| compound | symmetry | functional | V/N [Å³ per atom] |
|---|---|---|---|
| Y₂Tc₃Ga | P6₃/mmc, no. 194 | r2SCAN | 18 |